Ag-Al compound Ag3Al7 (P-1); r2SCAN; ε2 at 3 eV excluding the intraband (Drude) term 13; ε2 at 5 eV excluding the intraband (Drude) term 2.4
La5Ge3P (P63/mcm); r2SCAN; ε2 at 3 eV excluding the intraband (Drude) term 13; ε2 at 5 eV excluding the intraband (Drude) term 9.7
Sc-Mn-Pt compound Sc4MnPt5 (P4/mmm); r2SCAN; ε2 at 0.5 eV excluding the intraband (Drude) term 62; ε2 at 0.75 eV excluding the intraband (Drude) term 28; ε2 at 1 eV excluding the intraband (Drude) term 15; ε2 at 1.25 eV excluding the intraband (Drude) term 9.0; ε2 at 1.5 eV excluding the intraband (Drude) term 8.5; ε2 at 2 eV excluding the intraband (Drude) term 7.8
Ti-Ta-Rh compound Ti3TaRh2 (P4/mmm); r2SCAN; ε2 at 0.5 eV excluding the intraband (Drude) term 75; ε2 at 0.75 eV excluding the intraband (Drude) term 59; ε2 at 1 eV excluding the intraband (Drude) term 53; ε2 at 1.25 eV excluding the intraband (Drude) term 39; ε2 at 1.5 eV excluding the intraband (Drude) term 30; ε2 at 2 eV excluding the intraband (Drude) term 18